Computed values

Crystal & Space group & Method & Remark & Energy of mixing ΔE$_{mix}$ (reference states: ZnInF$_5$ and HgInF$_5$, both in space group C2/c) [meV per atom] \\
\hline
ZnHgIn2F10 & P-1 & r²SCAN & doubtful: the cell and its end members may not have kept one structure & 25.24 \\